We ran SevenNet-0 (machine-learned potential) on orthorhombic HfSnO$_{4}$ [Cmmm] and found that its energy difference ΔE with respect to the P$\bar{4}$m2 phase is -100.0 meV per atom. We ran HSEsol on rhombohedral C$_{3}$Si$_{2}$ [R3m] (biaxially strained by +1.5% in the (0001) plane) and found that its theoretical E$_{g}$^dir is 2.447 eV. When orthorhombic ordered Ge$_{0.5}$Si$_{0.5}$O$_{2}$ [C222$_{1}$] is calculated with DFT-PBE, the V/N is 15 Å³ per atom. We ran PBE+D4 on rhombohedral KBiO$_{2}$ [R$\bar{3}$m] (remark: without LO-TO splitting) and found that its ω$_{max}$(Γ) is 395 cm⁻¹.